Calculated properties

Within TM, Sc4BBr3Cl2 (010) [C2/m] (7.2 Å film) (remark: doubtful: it includes the strain energy of another functional's geometry) is found to have a surface energy of 1.04 J/m².
An isolated sheet of VSnPtSe6 [Cm] (2 layers) was studied in r2SCAN (remark: doubtful), where its ionization potential equals 5.79 eV.
The (10-11) surface of Ce2O2S [P-3m1] (12.1 Å film) was studied in PBEsol, where its surface energy equals 1.35 J/m².
A Zr-on-Ti substitution (3-fold site) in Ti3ZnC2 [P6_3/mmc] (1 in 24) was studied in r²SCAN+SOC (remark: doubtful: it includes the strain energy of another functional's geometry), where its substitution energy equals 0.28 eV.
A Li-on-Fe substitution in MnFe2Si [Fm-3m] (1 in 16) was studied in PBEsol+DMFT, where its largest lasting moment of a d shell in the paramagnet equals 2.870 μB and its largest instantaneous moment of a d shell equals 3.170 μB.
YCo2Ga2 [I4/mmm] was studied in HSEsol, where its density of states within about 0.2 eV of the Fermi level equals 0.410 states/eV per atom.
Within HSE06, a neutral vacancy on the O sublattice (site 2 of 3) in BaTiAs2O8 [C2/m] (36-atom cell) is found to have a calculated widest gap near the Fermi level of 3.971 eV and a calculated gap between filled and empty levels of 3.971 eV.
Within HSE06, Zr2W2C3 [R-3m] is found to have a density of states within about 0.2 eV of the Fermi level of 0.278 states/eV per atom.
Within r2SCAN, L12 Ni3Ge is found to have an energy of formation of -0.26 eV per atom. As measured, it has a formation enthalpy of -117 kJ/mol.
An isolated sheet of In4S3Se3 [Pm] (1 layer) was studied in rVV10, where its energy of formation equals -0.47 eV per atom.
A neutral vacancy on the Fe sublattice (next to 6 Fe, 5 Mn and 3 Ni) in Mn3Fe3Ni [R3m] (28-atom cell) was studied in HSE06 (remark: doubtful), where its net spin moment of the cell equals 83.6 μB.
ZnTa2SO5 [Pm] (far pair) was studied in LDA (remark: doubtful: it includes the strain energy of another functional's geometry), where its interaction energy of the pair (negative for attraction) equals -0.289 eV.
Within HSE06, a neutral Se vacancy in a sheet of Hf2SnSe6 (36-atom cell) is found to have an ionization potential of 6.24 eV.
EuRhSi3 [I4mm] was studied in HSE06 (remark: doubtful: it includes the strain energy of another functional's geometry), where its energy of formation equals -0.73 eV per atom.
A Si-on-As substitution in MgPt5As [P4/mmm] (1 in 4) was studied in WC, where its density of states within about 0.4 eV of the Fermi level equals 0.491 states/eV per atom.
TiSnS2Se2 [Imm2] was studied in r²SCAN-L, where its density of states within about 0.4 eV of the Fermi level equals 0.231 states/eV per atom.
A neutral Ga-on-Sc antisite in YScGa [P4/nmm] (24-atom cell, from the pure elements) was studied in GAM (remark: doubtful: it includes the strain energy of another functional's geometry), where its defect formation energy equals -0.79 eV.
A neutral Al-on-As antisite in GaAl3P2As2 [P-4m2] (32-atom cell) was studied in DD-RSH-CAM (remark: doubtful), where its net spin moment of the cell equals 0.000 μB.
Hg2InSe (110) [C2/m] (3.9 Å film) was studied in HISS, where its calculated band gap equals 1.20 eV.
Fe2HfSi2 [Pbcm] was studied in PBEsol+SOC, where its net moment equals 0.18 μB per atom.
Within PBEsol, the neutral Li interstitial in NaLaTi2O6 [Pmn2_1] (40-atom cell, from the pure elements) is found to have a defect formation energy of -0.11 eV.
A P-on-Ge substitution (site 1 of 8) in SnGe8Si3 [P3m1] (1 in 32) was studied in MACE-MPA-0 (machine-learned potential), where its substitution energy equals -0.05 eV.
Within r²SCAN+rVV10, a neutral vacancy on the Ca sublattice in CTAS (Ca3Al3Si2TaO14) (46-atom cell, from the pure elements) (remark: doubtful: the cell isn't fully relaxed) is found to have a defect formation energy of 11.49 eV.
Within LDA, the neutral H interstitial in Ag2SnGeTe4 [Fmm2] (32-atom cell) is found to have a density of states within about 0.4 eV of the Fermi level of 0.251 states/eV per atom.
Within r2SCAN, Ge substituting for Al (next to 6 Al, 3 Co, 4 Rh and 1 Ru) in RuRh2Co2Al5 [Cm] (1 in 15) is found to have a lattice constant a of 12.40 Å, a lattice constant b of 4.130 Å, a lattice constant c of 5.072 Å, a mean distance from the doped site to its 14 nearest neighbours of 2.705 Å and a change in volume per atom of 0.159 %.
A Se-on-Te substitution in Pd2MnTe4 [I4_1/amd] (1 in 16) was studied in r2SCAN, where its density of states within about 0.4 eV of the Fermi level equals 0.617 states/eV per atom, its spin polarisation near the Fermi level equals -14.30 %, its net spin moment of the cell equals 12.65 μB and its largest spin moment on one atom equals 3.791 μB.
A Re-on-Ti substitution in TiSi2 [P3_212] (1 in 9) was studied in r²SCAN+SOC, where its density of states within about 0.4 eV of the Fermi level equals 0.321 states/eV per atom.
Within HISS, W substituting for Pt (site 1 of 2) in Pt3Al [I4/mcm] (4.17% W) (remark: doubtful) is found to have a density of states within about 0.4 eV of the Fermi level of 0.347 states/eV per atom.
Within HSE06, FeCo3Ni2 (11-20) [P3m1] (6.1 Å film) is found to have a net moment of 1.74 μB per atom.
YSc3Si6Ge6 [Cm] was studied in r²SCAN+SOC (remark: doubtful: it includes the strain energy of another functional's geometry), where its energy of formation equals -0.36 eV per atom.
Within r²SCAN+rVV10, Hf2Ta3Nb2C7 [R-3m] (remark: doubtful: it includes the strain energy of another functional's geometry) is found to have an energy of formation of -0.88 eV per atom.
Within r2SCAN, Nb4Mo8Ir3Rh [Cm] is found to have an energy of formation of -0.21 eV per atom.